Q: What does rev-vdW-DF2//r2SCAN+rVV10 give for the reaction HCl(g) → HCl(surface, split or whole) on initially bare Si0.5Ge0.5(100), with buckled dimers (p(2×2)), after adsorbing 0.8 HCl per nm² (1.23 nm^2 surface supercell) (remark: r2SCAN+rVV10 missed its lab check on metals; one random arrangement of the alloy)?
A: The mean reaction energy between zero coverage and this coverage is -2.09 eV.

Q: What does r2SCAN give for an O atom (neighbours Zn at 1.97 Å (which has 4 O), Zn at 2.04 Å (4 O), In at 2.11 Å (5 O), Zn at 2.18 Å (4 O); H at 2.18 Å; 2.18 Å from the defect) at interstitial H (charge 0; as H on metal; nearest metals Zn at 1.6 Å, Zn at 1.8 Å, In at 2.7 Å, Zn at 2.9 Å and Zn at 2.9 Å) in a-InZnO (In:Zn = 1:5) (remark: a learned potential made the glass; the structure isn't a minimum in HSE06; this form is never the stable one in HSE06)?
A: The oxygen-17 isotropic hyperfine coupling (HFC) is -47.0 MHz, the principal ¹⁷O hyperfine coupling constant of smallest magnitude is -24.0 MHz, the ¹⁷O hyperfine tensor eigenvalue of second-largest magnitude is -24.0 MHz and the ¹⁷O hyperfine principal value (largest in magnitude) is -92.0 MHz.

Task: estimate the ωB97M(2)//PBE0-D3(BJ) result for the gas-phase reaction Cu(acac)(OH2) → Cu(acac) + H2O (acac: acetylacetonato) (remark: this method missed its lab check).
Answer: reaction enthalpy for bond cleavage at 298 K 71.6 kJ/mol

Q: What does rev-vdW-DF2//r2SCAN+rVV10 give for the reaction Ru(EtCp)(dmpd) → Ru(dmpd)* + EtCp* (Ru(EtCp)(dmpd) = (2,4-dimethylpentadienyl)(ethylcyclopentadienyl)ruthenium) at a full inhibitor layer of pyridine (bound by pyridine → C5H4N* + ½ H2; 4.5 per nm²) on clean (100) surface of TiN (simulation cell cross-section 1.78 nm²) (remark: not checked against measurements; from a constrained structure, not a true saddle)?
A: The energy of the transition state with respect to the separated reactants is 7.43 eV, the E$_a$ from the adsorbed state is 7.98 eV and the TS energy on the inhibited surface relative to that on the uninhibited surface, each at its best site is 6.81 eV.

Q: What does r2SCAN + Landauer transport give for the [1$\bar{2}$10] symmetric tilt grain boundary with boundary plane (10$\bar{1}$2) in hcp Hf (remark: this method missed its lab check)?
A: The area-normalized resistance is 1.04 fΩ m², the average electron reflection coefficient is 36.4 % and the G/A (Landauer) is 0.3500 ×10¹⁵ S/m².

Task: estimate the HISS result for substitutional yttrium on the hafnium site in HZO (HfZrO$_4$) (Pc) (M$_{tot}$ = 1 μ_B at q = 0, M$_{tot}$ = 0 μ_B at q = -1) (remark: the same atoms are lower as another defect; such values missed their lab check).
Answer: vertical luminescence energy for conduction-band electron capture, initial defect charge 0 3.99 eV

Q: What does HSE06+D3(BJ)//r2SCAN+rVV10 give for a single W adatom on monolayer MoSe2 (unreacted with the surface) (remark: the same calculation in r2SCAN+rVV10 missed its lab check; rests on an intact structure that is metastable against reacting with the surface)?
A: The single-atom adsorption strength relative to the gas-phase atom (higher = more strongly bound) is 1.78 eV.

Task: estimate the r2SCAN result for polar orthorhombic (Pca21) Hf0.5Zr0.5O2 with Mg on 3.12% of the cation sites and compensating vacancies on 1.56% of the O sites ((111) film at -3% biaxial strain, one quasi-random Zr16Hf15MgO63 cell, single domain, axis 1 the long one and 3 along the polarization as counted from fluorite) (remark: not checked against measurements).
Answer: C$_{44}$ 86 GPa, C$_{55}$ 88 GPa and C$_{66}$ 124 GPa

Q: What does rev-vdW-DF2 give for the reaction CH2CO* → CH2C* + O* on Ni(111) (remark: not checked against measurements)?
A: The reaction energy at infinite separation of the adsorbed species is -0.49 eV.

Q: What does rev-vdW-DF2 give for splitting of chemisorbed SiBrI$_2$ into adsorbed SiBrI and an iodine adatom on Si-terminated TaSi$_2$(10$\bar{1}$2) (remark: not checked against measurements; the surface itself rearranges)?
A: The reaction energy at infinite separation of the adsorbed species is -0.43 eV.

Q: What does HSE06 on r2SCAN geometries give for an O atom (neighbours Zn at 1.90 Å (which has 4 O), Zn at 2.01 Å (4 O), In at 2.09 Å (5 O), In at 2.12 Å (6 O); 3.67 Å from the defect) at an O vacancy holding one H (charge +1; as H on metal; the missing O was bonded to 2 Ga and 2 Zn; nearest metals Zn at 1.7 Å, Ga at 1.7 Å, Ga at 2.3 Å, Zn at 2.6 Å and Zn at 3.6 Å) in amorphous form of InGaZnO$_4$ (remark: such values missed their lab check; a learned potential made the glass)?
A: The ¹⁷O quadrupole coupling constant (C_Q) is 1.20 MHz and the quadrupolar asymmetry is 0.84.

Q: What does r2SCAN+rVV10 give for trimethylaluminium adsorbed on a full inhibitor layer of (dimethylamino)trimethylsilane (bound by SiMe3(NMe2) → SiC5H14N* + ½ H2; 1.9 per nm²) on clean (0001) surface of ruthenium (simulation cell cross-section 1.57 nm²) (remark: the inhibitors move aside, over an unknown barrier)?
A: The shortest aluminum–nitrogen distance, from the molecule to an inhibitor is 2.10 Å, the vertical distance of the precursor's Al above the undisturbed layer's highest heavy atom is 1.3 Å and the net Bader charge of the adsorbed molecule is 0.00 e.

Task: estimate the RPBE//rev-vdW-DF2 result for the reaction WO2Cl2* + Zn* → WO2Cl* + ZnCl* on W(110) (remark: a pose with a barely broken bond is lower; only an estimate, as no saddle converged).
Answer: barrier height from the separately adsorbed reactants 0.09 eV

Task: estimate the one-shot HSE06 on r2SCAN+rVV10 orbitals and geometries result for a free-standing slab model of the anatase (I41/amd) TiO$_2$ (001) surface containing 6 cation layers (2 by 2 cell, each surface having taken up 3 HCl for every 57 Å²) (remark: this method missed its lab check; sensitive to the arrangement of H; the k-mesh can miss a band edge).
Answer: bulk-based ionization potential (IP) of the surface with higher E$_{vac}$ 9.15 eV and bulk-referenced IP of the surface with the lower vacuum energy 9.12 eV

Task: estimate the DD-PBE0 on HSE06 geometries result for the gallium-gallium pair (Ga$_\text{Si}$–Ga$_\text{Si}$) in c-silicon (charge -1, spin 1/2, about D3d symmetry, nucleus: Si with 4 Si at 2.35 to 2.36 Å, 7.61 Å from the atom with the most spin, mean of 6 alike).
Answer: spin density integrated over the atom's Voronoi cell 0.007 electrons

Q: What does PBEsol ΔSCF on HSE06 geometries give for a Si atom (bonded to 4 O at 1.59 to 1.63 Å; 2.7 Å from the defect's centre; 2.2 Å into the amorphous SiO2 from the interface) at an O vacancy (charge +2; 3.0 Å into the amorphous SiO2 from the interface) in a stack of a-SiO$_2$ on a-InGaZnO$_4$ (remark: atoms' shifts narrowly missed their lab check; one small model of the interface; includes a wider rearrangement of the stack; atoms move off their sites; the frozen core made Si's shifts 12% too large in test molecules)?
A: The core-hole screening part of the silicon 2p XPS peak shift from the mean position inside the defect-free amorphous SiO$_2$ layer is -0.13 eV.